the gas-phase dissociation SnCl3(O2CH)⁻ → SnCl3⁻ + O2CH by ωB97M-V//ωB97X-D3(BJ) (remark: not checked against measurements) -> dissociation energy D_0 1.96 eV
the gas-phase dissociation C2HF3⁺ → C2F3⁺ + H, parent molecule: trifluoroethylene by ωB97M-V//ωB97X-D3(BJ) (remark: not checked against measurements; a ground state's spin is unsure) -> dissociation energy D_0 5.09 eV
cleavage of free TiCl₃(NCO)⁺ into TiCl₃ and NCO with the charge remaining on TiCl₃ by ωB97M-V//ωB97X-D3(BJ) (remark: not checked against measurements) -> dissociation energy D_0 2.00 eV
dissociation of ZrCl₃I⁻ into ZrCl₂I⁻ and Cl in the gas phase by ωB97M-V//ωB97X-D3(BJ) (remark: not checked against measurements; a ground state's spin is unsure) -> dissociation energy D_0 5.10 eV
gas-phase dissociation SnCl(OEt)⁻ → Sn(OEt)⁻ + Cl by ωB97M-V//ωB97X-D3(BJ) (remark: not checked against measurements) -> dissociation energy D_0 4.35 eV
dissociation of VBr₃⁻ into VBr₂⁻ and Br in the gas phase by ωB97M-V//ωB97X-D3(BJ) (remark: not checked against measurements) -> dissociation energy D_0 4.20 eV
gas-phase dissociation PCl2(OSiMe3)⁻ → PCl(OSiMe3) + Cl⁻ by ωB97M-V//ωB97X-D3(BJ) (remark: not checked against measurements) -> dissociation energy D_0 0.88 eV
the gas-phase dissociation NiS⁺ → Ni⁺ + S by ωB97M-V//ωB97X-D3(BJ) (remark: not checked against measurements) -> dissociation energy D_0 2.28 eV
gas-phase dissociation GaH2(SMe)⁻ → GaH2 + SMe⁻ by ωB97M-V//ωB97X-D3(BJ) (remark: not checked against measurements) -> dissociation energy D_0 2.08 eV
gas-phase dissociation ZrCl2(OEt)⁻ → ZrCl(OEt)⁻ + Cl by ωB97M-V//ωB97X-D3(BJ) (remark: not checked against measurements) -> dissociation energy D_0 5.25 eV
the gas-phase dissociation SnMe2Br⁺ → SnMe2 + Br⁺ by ωB97M-V//ωB97X-D3(BJ) (remark: not checked against measurements) -> dissociation energy D_0 7.19 eV
gas-phase dissociation BMe2I⁻ → BMe2 + I⁻ by ωB97M-V//ωB97X-D3(BJ) (remark: not checked against measurements; the ion is at best metastable) -> dissociation energy D_0 0.71 eV
gas-phase dissociation GeHMeCl⁺ → GeHCl + CH3⁺ by ωB97M-V//ωB97X-D3(BJ) (remark: not checked against measurements) -> dissociation energy D_0 4.08 eV
cleavage of free WCl₃(NH₂)⁺ into WCl₃ and NH₂ with the charge remaining on WCl₃ by ωB97M-V//ωB97X-D3(BJ) (remark: not checked against measurements; a ground state's spin is unsure) -> dissociation energy D_0 4.43 eV
the gas-phase dissociation AsH2(OH)⁺ → AsH2 + OH⁺ by ωB97M-V//ωB97X-D3(BJ) (remark: not checked against measurements) -> dissociation energy D_0 6.79 eV
gas-phase dissociation Rh(CNMe)⁻ → Rh⁻ + CNMe, CNMe: methyl isocyanide by ωB97M-V//ωB97X-D3(BJ) (remark: not checked against measurements; unsure, as CCSD(T) disagrees; an atom's spin-orbit lowering may be too small) -> dissociation energy D_0 1.50 eV
gas-phase dissociation SiMeCl2⁻ → SiMeCl⁻ + Cl by ωB97M-V//ωB97X-D3(BJ) (remark: not checked against measurements) -> dissociation energy D_0 4.81 eV
removal of one neutral fluorine atom from SiFCl₂⁺ in vacuum to leave SiCl₂⁺ by ωB97M-V//ωB97X-D3(BJ) (remark: not checked against measurements) -> dissociation energy D_0 6.05 eV
gas-phase dissociation TiMeCl2⁻ → TiMeCl⁻ + Cl by ωB97M-V//ωB97X-D3(BJ) (remark: not checked against measurements; a ground state's spin is unsure) -> dissociation energy D_0 5.37 eV
the gas-phase dissociation Ru(PhEt)(chd)⁻ → Ru(chd)⁻ + PhEt, PhEt: ethylbenzene, chd: 1,3-cyclohexadiene by ωB97M-V//ωB97X-D3(BJ) (remark: not checked against measurements; the ion is at best metastable) -> dissociation energy D_0 2.25 eV
gas-phase dissociation TiCp(OH)⁺ → Ti(OH)⁺ + Cp by ωB97M-V//ωB97X-D3(BJ) (remark: not checked against measurements; unsure, as CCSD(T) disagrees) -> dissociation energy D_0 4.80 eV
gas-phase dissociation AsCl2(NHMe)⁺ → AsCl(NHMe) + Cl⁺ by ωB97M-V//ωB97X-D3(BJ) (remark: not checked against measurements; the ion is at best metastable) -> dissociation energy D_0 7.36 eV
gas-phase dissociation AlH(NHtBu)⁻ → AlH + NHtBu⁻ by ωB97M-V//ωB97X-D3(BJ) (remark: not checked against measurements) -> dissociation energy D_0 3.01 eV
gas-phase dissociation RhCp(CO)(OH2)⁺ → Rh(CO)(OH2) + Cp⁺ by ωB97M-V//ωB97X-D3(BJ) (remark: not checked against measurements) -> dissociation energy D_0 4.89 eV